Simulation summary

| crystal | space group | case | functional | valence band maximum below the vacuum level [eV] |
|---|---|---|---|---|
| CaSn₂O₃ | Pnma, no. 62 | two-dimensional crystal, number of layers: 1 | HSE06+D3 | 5.3 |
| RhSbO₄ | P2₁/c, no. 14 | (010) surface plane, 6.9 Å thick film | GGA-PBEsol | 6.3 |
| ordered Cd₀.₅Zn₀.₅S₀.₇₅Te₀.₂₅ | R3m, no. 160 | (11-20) surface plane, 10.1 Å thick film | GGA-PBEsol | 5.3 |
| KAcSeTe | R3m, no. 160 | (11-20) surface plane, 7.0 Å thick film | GGA-PBEsol | 4.1 |
| In₂S₂Se | R-3m, no. 166 | two-dimensional crystal, number of layers: 1 | DFT-LDA | 6.6 |
| CsLaTe₂ | R-3m, no. 166 | (11-20) surface plane, 9.4 Å thick film | HSE | 4.7 |
| NiTa₂F₁₂ | P-1, no. 2 | two-dimensional crystal, 2-layer stack | LDA+U | 9.2 |
| ordered LiBa₀.₅Sr₀.₅Bi | P-3m1, no. 164 | (11-20) surface plane, 7.4 Å thick film | HSE | 3.8 |
| ordered GaP₀.₈As₀.₂ | I-4m2, no. 119 | (100) surface plane, 5.8 Å thick film | r²SCAN | 5.5 |
| PbCd2SeTe2 | Cm | (010) surface, 11.3 Å film | GGA-PBEsol | 5.0 |
| K₂NiO₂ | I4/mmm, no. 139 | (110) surface plane, 8.3 Å thick film | HSE | 5.2 |
| BeZnS₂ | I-42d, no. 122 | (110) surface plane, 5.4 Å thick film | DFT-LDA | 6.5 |
| LaAuSTe | R-3m, no. 166 | two-dimensional crystal, number of layers: 1 | HSE12s | 5.3 |
| Hf₂ZrSiC₄ | P3m1, no. 156 | (11-20) surface plane, 7.0 Å thick film | HSE | 4.0 |
| CrAsSe | P213 | (001) surface, 12.1 Å film | r²SCAN | 5.2 |
| KAuCl₄ (potassium tetrachloroaurate) | P2₁/c, no. 14 | (001) surface plane, 6.0 Å thick film | GGA-PBEsol | 6.7 |
| Cs2RuO2Cl4 | I4/mmm | (100) surface, 14.5 Å film | r²SCAN | 6.6 |
| ordered MgS₀.₅Te₀.₅ | R3m, no. 160 | (11-20) surface plane, 6.4 Å thick film | WC | 5.7 |
| Al₂VO₅ | Cmcm, no. 63 | (001) surface plane, 4.8 Å thick film | r²SCAN | 4.1 |
| BaSnNb2O8 | C2/m | (100) surface, 9.0 Å film | HSE03 | 6.8 |
| KHgSe | C2/m | (001) surface, 21.7 Å film | rSCAN | 3.5 |
| Ag₃PTe₄ | Pmn2₁, no. 31 | (100) surface plane, 8.6 Å thick film | r²SCAN | 4.7 |
| M-type gadolinium tantalate | - | (110) surface plane, 9.6 Å thick film | r²SCAN | 5.4 |
| MgGeN₂ (magnesium germanium nitride) | P2₁/c, no. 14 | (010) surface plane, 9.8 Å thick film | HSE | 6.2 |